Simulation summary

ordered Y3SiSe1.5S0.5 (space group C2/m, #12) by r²SCAN → mean atoms-in-molecules (AIM) charge on Y 1.75 e, mean atoms-in-molecules (AIM) charge on Si -2.16 e, mean atoms-in-molecules (AIM) charge on Se -1.52 e, mean atoms-in-molecules (AIM) charge on S -1.62 e
Tb2Fe2Si2C (space group C2/m, #12) by r²SCAN (remark: With all its spins parallel, the crystal lies 43 meV per spin above this order in r2SCAN, which is far less than in the model. So its spins don't follow the model, and none of these values can be relied on) → mean atomic spin moment of iron including its induced spin density 1.37 Bohr magnetons